Simulation summary

Formula; Symmetry; System; Functional; Remark; Result; observed
chalcopyrite CuGaTe2; I-42d; As substituting for Ga, 25% As; DSH; -; "theoretical widest DOS gap near the Fermi level E_F 1.045 eV; theoretical occupied-unoccupied gap 1.045 eV"; undoped CuGaTe2 (chalcopyrite, I-42d): band gap = 1.2 eV (300 K)
cubic PtN2; Pa-3; substitutional Ta on the Pt site, 1 in 8; SCAN; -; "theoretical widest DOS gap near the Fermi level E_F 0.292 eV; theoretical occupied-unoccupied gap 0.000 eV"; -
Sc3RuPt2; P-3m1; -; r²SCAN; -; "a-axis length 4.591 Å; c lattice constant 5.632 Å; volumetric mass density 10.11 g/cm^3; average distance from each atom to its closest neighbor 2.776 Å; shortest nearest-neighbor distance 2.759 Å"; -
W2TiSiC4; P3m1; Ge substituting for C (next to 4 W), 1 in 16; SG4; doubtful: the average over energy may be far from the value at the Fermi level itself, and can even change the other way; DOS within ~0.4 eV of E_F 0.466 states/eV per atom; -
monoclinic Sr2Au2Ge3; P21/m; neutral Au interstitial, 28-atom cell; r²SCAN; -; DOS within ~0.4 eV of E_F 0.311 states/eV per atom; -
orthorhombic FeCo5; Cmmm; -; r²SCAN; -; mean atomic volume 11 Å³ per atom; -
trigonal Cd5Zn3S3Se5; P3m1; -; GGA-PBEsol; -; "theoretical widest DOS gap near the Fermi level E_F 0.480 eV; theoretical occupied-unoccupied gap 0.480 eV"; -
orthorhombic FeAl6; Cmcm; -; WC; -; DOS within ~0.4 eV of E_F 0.327 states/eV per atom; -